DFT results

Calculations on *NH3 → *NH2 + *H on CH2CHCH2*-precovered Mo(110), 1.8 CH2CHCH2* nm⁻² (supercell area of 1.12 nm²) with r²SCAN+rVV10//rev-vdW-DF2 (remark: not checked against measurements) yield a reaction energy with each species adsorbed separately of -1.08 eV. With r²SCAN+rVV10//rev-vdW-DF2, we obtain for the H-transfer step from adsorbed C2H5 to the Ru(10-11) surface, C2H5* → C2H4* + H* (remark: not checked against measurements) a reaction energy with each species adsorbed separately of -0.56 eV. Calculations on the reaction O-[C4H12NSi]* + Ru(EtCp)2 → O-Ru(EtCp)* + [C4H12NSi]EtCp (Ru(EtCp)2 = bis(ethylcyclopentadienyl)ruthenium) at a full inhibitor layer of bis(dimethylamino)dimethylsilane (bound by SiMe2(NMe2)2 + H* → SiC4H12N* + C2H7N; 2.1 per nm²), less one molecule per cell, on amorphous SiO2 with 4.1 OH/nm² (surface cell area 1.45 nm²) with optB88-vdW//r²SCAN+rVV10 (remark: not checked against measurements; one patch of a glass that a learned potential made; the reference layer relaxed to a lower form; the slab has a lower form) yield a reaction energy before product desorption, relative to the separated reactants of 1.85 eV and an overall reaction energy, separated reactants to separated products of 3.34 eV.